First-principles data

Task: estimate the hybrid DFT (HSE06) result for ZnLi₂GeS₄ (I-4).
Answer: calculated least direct gap 4.00 eV
In experiments on ZnLi2GeS4 (β, monoclinic, Pc), the band gap is 3.49 eV.

Q: What does hybrid DFT (HSE06) give for LaKF₄ (R-3m)?
A: The calculated band gap is 8.7 eV.

Q: What does r²SCAN+rVV10 give for CoO₂H (Fdd2)?
A: The density is 5.66 g/cm³ and the cohesive energy is 4.54 eV/atom.
When CoO2H (heterogenite, R-3m) is measured, the density is 4.931 g/cm³ (calculated from X-ray cell).

Q: What does r²SCAN+U give for Mn₂CrP₂O₈ (P2₁/c)?
A: The energy of formation is -2.4 eV per atom.